We ran RPBE//rev-vdW-DF2 on an adlayer of atomic I on Si-terminated hexagonal MoSi2(10-11) (1.07 nm² cell) (remark: not checked against measurements; the surface itself rearranges) and found that its E_f per adsorbate at 7.5 nm⁻² (average, referenced to I2(g)) is -0.56 eV and its E_f per adsorbate at 8.4 nm⁻² (average, referenced to I2(g)) is -0.45 eV. When an adlayer of EtCp on Si-terminated CoSi2(111) (periodic surface cell of 1.12 square nanometres) is calculated with rev-vdW-DF2 (remark: not checked against measurements; the surface itself rearranges; the thin slab's top layer has slid), the ΔE_f per adsorbate at 4.5 nm^-2 vs. CH4(g) and H2(g), mean is 6.81 eV.